Formula & Space group & System & Functional & Remark & Result \\
\hline
the aqueous cleavage of the Si-Br bond of SiH3-Br by water (helped by HF) & - & 3 further explicit waters, etchant at 1 mol/L, an alternative to the lowest path found, associative path & DLPNO-CCSD(T)/CBS//B3LYP-D4 plus ωB97M-V/SMD solvation & this method missed its lab check & Gibbs energy barrier at 25 °C (largest rise from the reactants or any minimum reached first) 36.6 kJ/mol \\
amorphous oxide with a metal composition of In:Ga:Zn = 3:1:1 & - & In atom (bonded to 5 O; to 6 O without the defect; 3.86 Å from the defect) at an O vacancy (charge 0; the missing O was bonded to 3 In and 1 Ga; nearest metals Ga at 1.6 Å, In at 1.8 Å, In at 2.4 Å, In at 2.7 Å and In at 3.4 Å) & HSE06 on r²SCAN geometries & such values missed their lab check, which had only other elements; a learned potential made the glass & quadrupole coupling C_Q of ¹¹⁵In 268 MHz \\
antipolar orthorhombic (Pbca) HfO2 with Ti on 6.25% of the cation sites & - & clamped to the polar phase's (001) plane at -3% biaxial strain, in its own lowest orientation, one quasi-random Hf30Ti2O64 cell & r2SCAN & not checked against measurements & shortest edge of the pseudocubic cell 4.861 Å; middle edge of the pseudocubic cell 5.085 Å; longest edge of the pseudocubic cell 5.252 Å \\
AlCl3 adsorbed on amorphous SiO2 with 2.1 OSiMe3 and 2.1 OH per nm² & - & coverage 0.69 per nm², intact & rev-vdW-DF2//r²SCAN+rVV10 & not checked against measurements; distant slab atoms move, so it may depend on the cell's size; one small patch, and a learned potential made the glass; counts from the monomer, though the vapour can be largely dimers; the surface is metastable, as it has a lower form & adsorption energy (negative if bound) -1.47 eV \\
heavily doped Si (Fd-3m) with Bi substituting for 0.781% of the host atoms (3.9×10²⁰ cm⁻³) & - & regularly spaced neutral dopants, constrained to the pristine r2SCAN cell, no SO coupling & HSE06 on r²SCAN geometries & not checked against measurements & dopant scattering potential for electrons (rms matrix element times cell volume, between states 0.58 Å⁻¹ apart and 0.04 eV from the band edge) 51 eV Å³ \\
hydroxylated rutile SnO2(110), with 4.7 terminal OH and 4.7 bridging OH per nm² & - & reaction OH* + BuSH → SBu* + H2O (BuSH = butanethiol), 1.29 nm² periodic slab model & HSE06-D3(BJ)//r²SCAN+rVV10 & r2SCAN+rVV10 missed its lab check on barriers; sensitive to the slab's thickness & activation barrier (from the adsorbed state) 1.25 eV; transition-state energy (relative to the separated reactants) 0.53 eV \\
aqueous conversion of [SnCl(H2O)5]³⁺ (octahedral, singlet) to [SnCl(H2O)6]³⁺ (pentagonal bipyramidal, singlet) & - & liquid water as the balancing species & LC-ωPBE-D3(BJ)/SMD//B3LYP-D4 with no outer waters & not checked against measurements & standard Gibbs energy change at 25 °C 20.3 kJ/mol \\
gas-phase reaction Si(CH3)3(OCH(CH2N(CH3)2)(CH3)) → Si(CH3)3(OCHCH3) + CH3N(CH2)CH3 & - & - & optB88-vdW//PBE0-D3(BJ) & not checked against measurements & reaction enthalpy at 298 K 296.2 kJ/mol \\
wurtzite AlN alloyed with Ca at 2.08% of the metal sites and O at 2.08% of the non-metal sites & - & unstressed single-domain crystal, disorder represented by a single Al47CaN47O quasirandom cell & PBEsol & not checked against measurements & elastic constant C11 365 GPa; elastic constant C12 136 GPa; elastic constant C13 108 GPa; elastic constant C33 336 GPa; elastic constant C44 107 GPa \\
the gas-phase dissociation ZrI3 → ZrI2 + I & - & - & ωB97M-V//ωB97X-D3(BJ) & not checked against measurements & bond dissociation energy at 0 K 3.60 eV \\
interfacial Ge dangling bond (Si₂Ge back-bonds) at SiO2 on unstrained Si0.75Ge0.25(001) & - & 1.4 Å into the Si0.75Ge0.25 from interface 1, total charge 0, reaction: Ge• + H2 → Ge-H + H & r²SCAN + harmonic transition-state theory & one path at one site in one model; the released atom ends up bonded, not free; the reactants have a lower arrangement; only H's modes are counted; no tunnelling; the same calculation in HSE06 missed its lab check & kinetic isotope effect on the forward rate, hydrogen over deuterium (at 125 °C) 5.0; kinetic isotope effect on the forward rate, hydrogen over deuterium (at 400 °C) 2.9 \\
OH/H-terminated Si(100)-(2×1) (one of each per dimer, all OH on the same side of the dimer row) & - & surface Si atom (bonded to H and 2 Si, and to C of the adsorbate; 1.4 Å below the adsorbate-free surface's top heavy atom) beside reacted HCOOH (inserted into a surface Si-Si bond), coverage 0.85 × 10¹⁴ cm⁻² & r²SCAN+rVV10 & other products may be lower & bond length Si-H 1.49 Å; shortest bond length Si-Si 2.34 Å; longest bond length Si-Si 2.36 Å; bond length Si-C (to the adsorbate) 1.94 Å \\
dissociative electron attachment to gas-phase GeF(OH) yielding Ge(OH)⁻ + F & - & - & CCSD(T)//ωB97X-D3(BJ) & not checked against measurements & thermochemical threshold energy at 0 K 5.08 eV \\
H2O_ads → OH_ads + H_ads on aluminum-terminated Al3Ta(110) & - & - & rev-vdW-DF2 & - & O-H distance in the transition state (breaking bond) 1.31 Å; magnitude of the transition state's imaginary frequency (rigid slab) 1295 cm-1; net Bader charge on the adsorbate in the transition state -0.77 e; zero-point correction to the forward barrier -0.19 eV \\
nickeline (nickel arsenide) & P6_3/mmc, #194 & - & r2SCAN & not checked against measurements; the lattice has imaginary phonons at 295 K in one or more functionals & share of the Fermi surface area (open sheets) 69 %; share of the Fermi surface area (closed hole pockets) 18 %; share of the Fermi surface area (closed electron pockets) 14 % \\
titanium aluminide (TiAl) & P4/mmm, #123 & V_Ti–S complex, S coordination: 4 Ti + 8 Al & r2SCAN & run without spin, though r2SCAN would give the crystal moments & shortest S-Ti distance 2.49 Å; shortest S-Al distance 2.94 Å; distance of S from the nearest ideal Ti site (a vacated one) 0.00 Å \\
gas-phase reaction NbF4(OiPr) → NbF4 + OiPr & - & - & a collision-limit estimate on PBE0-D3(BJ) & not checked against measurements & log10 of an upper bound on the high-pressure rate constant in s⁻¹ (200 °C) -22.8; log10 of an upper bound on the high-pressure rate constant in s⁻¹ (300 °C) -15.4; log10 of an upper bound on the high-pressure rate constant in s⁻¹ (400 °C) -10.3 \\
Ir(111) with a terrace Br coverage of 3.9 nm⁻² & - & etch step *IrBr + *Br → IrBr2(g) (the Ir is an adatom, and takes Br from the terrace), in-plane supercell area: 1.02 nm2 & r²SCAN+rVV10 & - & Bader charge of the reacting Br atom at the transition state -0.31 e \\
amorphous oxide with a metal composition of In:Ga:Zn = 1:1:4 & - & O atom (neighbours Zn at 2.01 Å (which has 4 O), Zn at 2.03 Å (4 O), Zn at 2.03 Å (4 O), Zn at 2.04 Å (4 O); 1.97 Å from the defect) at an O vacancy (charge +1; the missing O was bonded to 4 Zn; nearest metals Zn at 1.8 Å, Zn at 1.9 Å, Zn at 2.0 Å, Zn at 3.0 Å and Zn at 3.3 Å) & r2SCAN & not checked against measurements; a learned potential made the glass; it may ionize in a larger cell; this form is never the stable one in HSE06 & isotropic ¹⁷O hyperfine coupling -50.8 MHz; principal ¹⁷O hyperfine value (smallest in size) -46.5 MHz; principal ¹⁷O hyperfine value (middle in size) -46.7 MHz; principal ¹⁷O hyperfine value (largest in size) -59.2 MHz \\
amorphous oxide with a metal composition of In:Ga:Zn = 2:1:2 & - & O atom (neighbours Zn at 1.92 Å (which has 5 O), In at 2.01 Å (4 O), In at 2.02 Å (5 O); 3.02 Å from the defect) at an O vacancy (charge +1; the missing O was bonded to 2 In and 1 Zn; nearest metals In at 2.0 Å, In at 2.1 Å, Zn at 2.3 Å, Zn at 2.9 Å and Ga at 3.6 Å) & LAK on r²SCAN geometries & a learned potential made the glass; it may ionize in a larger cell; this form is never the stable one in HSE06 & net s spin on the atom (in its PAW sphere) 0.005 electrons; net p spin on the atom (in its PAW sphere) 0.039 electrons \\
wurtzite GaN with Li on 4.17% of the cation sites and Si on 8.33% of the cation sites & - & stress-free, one quasi-random Ga42Si4Li2N48 cell, single domain & r²SCAN+rVV10 & not checked against measurements & piezoelectric constant e33 0.80 C/m²; piezoelectric constant e31 -0.42 C/m²; piezoelectric constant e15 -0.30 C/m²; piezoelectric constant e31,f of a clamped film -0.62 C/m² \\
polar orthorhombic (Pca21) ZrO2 with Ca on 3.12% of the cation sites and compensating vacancies on 1.56% of the O sites & - & clamped to the polar phase's (111) plane at -1% biaxial strain, in its own lowest orientation, one quasi-random Zr31CaO63 cell & HSE06 on r²SCAN+rVV10 geometries & not checked against measurements & energy relative to the polar Pca21 film 0.0 meV per formula unit \\
HfO2 & Pca21 & C on O's site, in its lowest form at each charge & r2SCAN & the supercell may bias an open shell's anisotropy; not checked against measurements & slope of the formation energy with tensile biaxial strain in the (001) plane (charge +1, Fermi level at the valence band top) -291 meV/%; slope of the formation energy with tensile strain under uniaxial stress along [100] (charge +1, Fermi level at the valence band top) -137 meV/% \\
hydrogenated amorphous SiCN with 39 atomic percent hydrogen (simulated as Si36N22C28H54) & - & reaction Si-CH3 + H2S → Si-SH + CH4 of one molecule with one Si-CH3 bond, one typical bond, r = 1.86 Å, θ(Si–C–X) = 110°/111°/112°, nearest neighbors of attacked Si: 2 N and 2 C, of leaving C: 3 H and 1 Si & PBE0-D3(BJ) on r²SCAN+rVV10 geometries & the same calculation in r2SCAN+rVV10 missed its lab check on reaction energies; the glass is a bond-switching model & reaction energy (from the free gas and the empty glass, with the by-product removed to the gas, negative if favourable) -0.88 eV \\
near-interfacial V_O in an amorphous Al2O3/InGaZnO4 bilayer, both layers amorphous & - & z = 0.2 Å into a-InGaZnO4 (z = 0 at interface 1), bonding neighbors: 1 Al, 1 Ga, 1 Zn & HSE06 & one site in one model; a lower structure may be missing; this method missed its lab check & effective correlation energy U (charge +1) -1.18 eV \\
one Cr atom on defect-free freestanding single-layer 1T-PtSe2 & - & - & rev-vdW-DF2 on r²SCAN+rVV10 geometries & the same calculation in r2SCAN+rVV10 missed its lab check; may not be converged & energy relative to the free atom (at the transition state for passing through) -1.52 eV \\
Hf0.5Zr0.5O2 in the tetragonal P42/nmc structure with Gd replacing 6.25% of the cations, charge-balanced by vacancies on 1.56% of the O sites & - & in-plane cell vectors of the polar phase's (111) plane scaled by +2% biaxial strain, own orientation of lowest energy, one special quasi-random Hf15Zr15Gd2O63 cell & r²SCAN+rVV10 & not checked against measurements; the tetragonal cell is distorted, and is tetragonal only on average & mean optical permittivity 4.80 \\
wurtzite cadmium sulphide & P6_3mc, #186 & Ti_Cd center & r²SCAN+rVV10 with HSE06 band edges & such peaks were too low in GaN; this method missed its lab check on levels & emission peak if radiative (hole capture at charge +1) 0.73 eV \\
encounter complex in the gas-phase protolytic reaction of SiH2Cl2 with HN(CH3)2 yielding SiHCl2N(CH3)2 and H2 & - & total electron spin 0 & r²SCAN-D4//ωB97X-D3(BJ) & not checked against measurements & enthalpy at 298 K relative to the separated reactants -36.7 kJ/mol \\
Al–Ar pair (neutral atoms, isolated) & - & lowest-energy state found, zero impact parameter, as a function of c.m. collision energy & scalar-relativistic r²SCAN & not checked against measurements & distance of closest approach (at 1000 eV) 0.420 Å; distance of closest approach (at 3000 eV) 0.2545 Å \\
rutile polymorph of TiO2 & - & P42/mnm structure, (001) layer retaining 50% of its full misfit strain on IrO2 & DD-PBE0 on r²SCAN+rVV10 geometries & not checked against measurements & theoretical band gap 3.01 eV \\
amorphous oxide with a metal composition of In:Ga:Zn = 10:1:1 & - & O atom (bonded to 3 In and 1 Zn; 3.48 Å from the defect) at interstitial H (charge -1; as a hydroxyl; nearest metals In at 2.6 Å, In at 2.6 Å, In at 2.6 Å, In at 2.7 Å and In at 3.4 Å) & r2SCAN & not checked against measurements; a learned potential made the glass; it may ionize in a larger cell; metals trap two of the electrons, and in HSE06 such forms are almost never as stable as charge +1; without the cell's charged background, about 0.2 eV higher per unit of positive charge; with the core hole its sign may differ & initial-state O 1s binding-energy shift (relative to its element's mean in the defect-free film) 0.43 eV; initial-state O 1s binding-energy shift (relative to the same atom without the defect) -0.06 eV \\